SevenNet-0 (machine-learned potential) run on InAl₂NP₂ (Cm) finished: minimum optical phonon frequency ω_min at the Γ point (imaginary modes negative) = 80.35 cm^-1
HSE06 run on Fe₃Ni₄Ge (P4/mmm), pressure: 8 GPa (remark: doubtful: the cell isn't fully relaxed) finished: average DOS within approximately ±0.2 eV of the Fermi level = 0.292 states/eV per atom, DOS spin polarization near EF = -17.10 %, largest local spin magnetic moment μ_spin = 3.476 Bohr magnetons
r²SCAN run on ZrVC (C2/m), same cell size and shape as ZrTiC finished: resistivity ρ at 300 K = 86.5 μΩ cm
PBEsol run on PbMgCd₂TeSSe₂ (P1) finished: bulk modulus B0 = 30 GPa
r²SCAN run on Y2SiSe (I41/amd) (remark: doubtful) finished: resistivity ρ at 300 K = 37.1 μΩ cm
LDA run on L10 IrMn (P4/mmm), +3.6% shear strain between [110] and [001] finished: average DOS within approximately ±0.4 eV of the Fermi level = 1.091 states/eV per atom, largest local spin magnetic moment μ_spin = 2.230 Bohr magnetons, E_strain = 13.16 meV atom⁻¹, shear stress = 9.416 GPa
LDA run on ScNi₄Cu (F4̄3m), pressure: 2 GPa finished: calculated band gap = 0.00 eV
SevenNet-0 (machine-learned potential) run on Nb₃Mn₂Pd (P4/mmm) finished: bulk modulus B0 = 207 GPa
HSE06 run on LiCd₂AlO₄ (I4̄2m) finished: calculated band gap = 2.93 eV
HSE06 run on Ta₂Se₃ (P2₁/m), +2.4% equibiaxial strain in (100), other strain components zero finished: calculated band gap = 0.00 eV
r²SCAN run on SrCa₅P₃At₃ (Cm) finished: mean electronic dielectric constant ε∞ = 5.676, directionally averaged long-wavelength refractive index = 2.382
PET-MAD-S 1.6 (machine-learned potential) run on Cs₂Na₃H₅ (C2/m) finished: minimum optical phonon frequency ω_min at the Γ point (imaginary modes negative) = 49.31 cm^-1